Simulation summary

Q: What does DFT (PBEsol) give for AuCu₅Al₂ intermetallic (I4/mmm)?
A: The bulk modulus is 154 GPa.

Q: What does hybrid DFT (HSE06) give for the rubidium chromium fluoride Rb₂CrF₄ (I4/mmm)?
A: The largest spin moment on one atom is 3.355 μB.